orthorhombic Hf2 Mo1 [Cmcm, No. 63] | r2SCAN | ΔHf: 0.0 eV atom⁻¹
AuF4 [P21/c] | r2SCAN+rVV10 | shear modulus μ: 12 GPa | E-modulus: 32 GPa
rhombohedral Cl12 Cs1 Ga3 Te8 [R32, No. 155] | r2SCAN+rVV10 | ΔHf: -1.0 eV atom⁻¹
monoclinic Cr2 O6 Ti1 [P2_1, No. 4] | r2SCAN+U | largest atomic magnetic moment: 1.90 μB | μ_0M_s: 0.53 T | absolute value of the spin polarization at EF: 100 % | energy of the lowest non-ferromagnetic order relative to the ferromagnetic state: 14 meV per magnetic atom
rhombohedral Ba1 La2 Ni2 O12 Pb1 Ru2 [R3, No. 146] | r2SCAN | largest atomic magnetic moment: 1.61 μB | μ_0M_s: 0.00 T | energy of the lowest non-ferromagnetic order relative to the ferromagnetic state: -26.7 meV per magnetic atom
orthorhombic Ga1 Sr1 Te4 Y1 [Pnma, No. 62] | r2SCAN | density ρ: 4.86 g/cm3 | formation energy with respect to competing phases: 64 meV/atom | E_coh: 3.83 eV atom⁻¹
rhombohedral S3 Sc2 [R-3c, No. 167] | r2SCAN+rVV10 | magnetization M: 0.0 μB per atom
LiCo2O4 [Fd-3m] | r2SCAN | cell volume per atom: 9 Å3/atom